orthorhombic PtNd (#62) | DFT (r2SCAN) | absorption of a small sphere in water (400 to 700 nm): 14 μm²/μm³ | absorption of a small sphere in water (700 to 1350 nm): 7.8 μm²/μm³
hexagonal Sn3NiY3Ge2 (#189) | DFT (r2SCAN) | absorption of a small sphere in water (400 to 700 nm): 13 μm²/μm³ | absorption of a small sphere in water (700 to 1350 nm): 5.6 μm²/μm³
orthorhombic In5Cu2Ca (#71) | DFT (r2SCAN) | absorption of a small sphere in water (400 to 700 nm): 10 μm²/μm³ | absorption of a small sphere in water (700 to 1350 nm): 2.7 μm²/μm³
tetragonal Cu2Mg4La (#136) | DFT (r2SCAN) | absorption of a small sphere in water (400 to 700 nm): 20 μm²/μm³ | absorption of a small sphere in water (700 to 1350 nm): 4.0 μm²/μm³
orthorhombic Sn3In3Mg2 (#47) | DFT (r2SCAN) | absorption of a small sphere in water (400 to 700 nm): 5.3 μm²/μm³ | absorption of a small sphere in water (700 to 1350 nm): 1.3 μm²/μm³
Ho3Cu4Ge4 (Immm) | DFT (r2SCAN) | absorption of a small sphere in water (400 to 700 nm): 11 μm²/μm³ | absorption of a small sphere in water (700 to 1350 nm): 5.1 μm²/μm³
monoclinic Sc5SiS5 (#12) | DFT (r2SCAN) | absorption of a small sphere in water (400 to 700 nm): 13 μm²/μm³ | absorption of a small sphere in water (700 to 1350 nm): 6.5 μm²/μm³
orthorhombic In3La7N2 (#65) | DFT (r2SCAN) | absorption of a small sphere in water (400 to 700 nm): 22 μm²/μm³ | absorption of a small sphere in water (700 to 1350 nm): 4.6 μm²/μm³